Computed values

C4 Mo1 Nb6 Ta1 (No. 156), neutral molybdenum monovacancy, calculated in a cell of 48 atoms by r2SCAN+SOC -> electronic density of states near the Fermi level (within about 0.4 eV) 0.422 states/eV per atom
Cr2 Ta1 V5 (No. 139) by HSE -> electronic density of states near the Fermi level (within about 0.4 eV) 0.860 states/eV per atom, highest Γ-point phonon frequency of the simulation cell 336.9 cm^-1, alloy formation enthalpy from the P4/mmm parent compounds V₃Cr and Ta₃Cr 27.49 meV atom⁻¹
Sr3Ga2Al2 (C2/m), Zn substituting for Al, 1 in 8 by HISS -> electronic density of states near the Fermi level (within about 0.4 eV) 0.462 states/eV per atom
In3 Rh1 (No. 62) by GGA-PBEsol -> electronic density of states near the Fermi level (within about 0.4 eV) 0.416 states/eV per atom
As2 Ir2 Sr1 (No. 139) by r2SCAN+D3(BJ)-ATM -> electronic density of states near the Fermi level (within about 0.4 eV) 0.392 states/eV per atom
rhombohedral nickel carbide by BEEF-vdW -> electronic density of states near the Fermi level (within about 0.4 eV) 0.607 states/eV per atom
Ta₅Si₃ (pentatantalum trisilicide) (No. 69), zinc-for-silicon substitution (9-fold site), 1 out of 12 by r2SCAN+rVV10 -> electronic density of states near the Fermi level (within about 0.4 eV) 0.279 states/eV per atom
LiCo₂O₄ spinel, neutral antisite lithium on the cobalt sublattice, calculated in a cell of 28 atoms by GGA-PBEsol -> electronic density of states near the Fermi level (within about 0.4 eV) 0.623 states/eV per atom, spin polarisation in the vicinity of the Fermi level -64.48 %, total magnetization of the cell 5.989 Bohr magnetons, max. atomic spin moment m_s 0.662 Bohr magnetons
Pt1 Se3 Te1 Ti1 (No. 156), antimony-for-platinum substitution, 1 out of 4 by r2SCAN+D3(BJ) -> electronic density of states near the Fermi level (within about 0.4 eV) 0.441 states/eV per atom
HfSi₂ (hafnium disilicide) (No. 15), palladium-for-silicon substitution (next to 4 Hf and 4 Si), 1 out of 20 by LAK -> electronic density of states near the Fermi level (within about 0.4 eV) 0.230 states/eV per atom
La1 Si4 Y3 (No. 8) by GGA-PBEsol -> electronic density of states near the Fermi level (within about 0.4 eV) 0.610 states/eV per atom, Voigt–Reuss–Hill shear modulus 58.70 GPa, aggregate Young's modulus Y (VRH) 143.2 GPa, Hill-averaged Poisson ratio 0.220, aggregate compressional wave velocity V_P 5.787 km s⁻¹, v_t (polycrystal) 3.468 km s⁻¹
B1 Cu1 Ir1 (No. 43) by r²SCAN -> electronic density of states near the Fermi level (within about 0.4 eV) 0.208 states/eV per atom
alpha-TiAu, tungsten-for-gold substitution, 1 out of 16 by HSE -> electronic density of states near the Fermi level (within about 0.4 eV) 0.434 states/eV per atom
Ca3Hf2TaN6 (C2/m), Zr substituting for Hf, 1 in 6 by r2SCAN+SOC -> electronic density of states near the Fermi level (within about 0.4 eV) 0.158 states/eV per atom
SrPt4Ge12 (Im-3) by r2SCAN+SOC -> electronic density of states near the Fermi level (within about 0.4 eV) 0.459 states/eV per atom
TbCoO₃ (terbium cobaltite) (No. 62) by GGA-PBEsol -> electronic density of states near the Fermi level (within about 0.4 eV) 1.360 states/eV per atom, spin polarisation in the vicinity of the Fermi level -71.46 %, max. atomic spin moment m_s 5.962 Bohr magnetons
Ag2 La1 Pd4 (No. 139) by GGA-PBEsol -> electronic density of states near the Fermi level (within about 0.4 eV) 0.403 states/eV per atom
niobium gallium carbide MAX phase, sulfur-for-carbon substitution, 1 out of 8 by HSEsol -> electronic density of states near the Fermi level (within about 0.4 eV) 0.349 states/eV per atom
Ag2 Ga1 Ge1 Sr1 (No. 107), zinc-for-silver substitution, 1 out of 10 by GGA-PBEsol -> electronic density of states near the Fermi level (within about 0.4 eV) 0.381 states/eV per atom
Au1 Ir2 Te4 (No. 227), bromine-for-tellurium substitution, 1 out of 32 by GGA-PBEsol -> electronic density of states near the Fermi level (within about 0.4 eV) 0.359 states/eV per atom
N2 Zr3 (No. 167), lead-for-zirconium substitution, x_Pb = 8.33% by GGA-PBEsol -> electronic density of states near the Fermi level (within about 0.4 eV) 0.485 states/eV per atom
Fe1 Pt3 Si4 Y2 (No. 21) by r²SCAN -> electronic density of states near the Fermi level (within about 0.4 eV) 0.377 states/eV per atom
C1 Hf2 N3 Ti2 (No. 123) by SCAN -> electronic density of states near the Fermi level (within about 0.4 eV) 0.355 states/eV per atom
Pd6Sn2Te (P-62m), neutral Pd-on-Sn antisite, 27-atom cell by HSE -> electronic density of states near the Fermi level (within about 0.4 eV) 0.251 states/eV per atom